Computed values

[r2SCAN+rVV10] Na₂PuCl₅ in Cmcm, #63: hole mass (along a) = 14 m_e
[HSE06] Nd2MoTe3O12 in Pnma (remark: 4f levels left out): theoretical least direct gap = 4.18 eV, theoretical band gap with spin-orbit coupling = 4.17 eV, theoretical least direct gap with spin-orbit coupling = 4.17 eV
[r2SCAN] La₃AlO₆ in Cmc2₁, #36: elastic constant (C11) = 195 GPa, elastic constant (C12) = 73.2 GPa, elastic constant (C13) = 91.5 GPa, elastic constant (C22) = 189 GPa, elastic constant (C23) = 93.4 GPa, elastic constant (C33) = 234 GPa
[r2SCAN+rVV10 shifted to the HSE06 gap] Cs₂KTaTe₄ in I-42m, #121: refractive index at long wavelengths = 2.29, electronic permittivity = 5.26, refractive index at 589 nm = 2.75, birefringence at long wavelengths = 0.017, birefringence at 589 nm = 0.179, onset of direct absorption at 1 per μm = 2.09 eV